## Hf2ZrS6, S-site P (next to 3 Hf) in a sheet, 1 in 18
PBEsol results
E_vac − E_F: 6.20 eV

## BiNbC2 (space group R3m), sheet, 2 layers
PBE results
remark: doubtful: the k-points may have missed a band edge, or a crossing of bands
E_vac − E_F: 5.68 eV

## CuO (101) (space group P42/mmc, No. 131), 15.1 Å film
LDA results
E_vac − E_F: 5.79 eV
expt.: CuO (C2/c): work function 5.34 eV (photoelectric threshold of semiconductor, surface possibly not fully clean)

## MoGeSi (space group I4mm), (110) surface, 9.1 Å film
LDA results
E_vac − E_F: 4.51 eV